formula, symmetry, system, method, result
NbTa₃C₄, Cmmm, +3% biaxial strain in the (001) plane, PBEsol, V/N 11.4 Å3/atom
WMo, Ama2, -, PBE, density of states within about 0.2 eV of the Fermi energy 0.486 states/eV per atom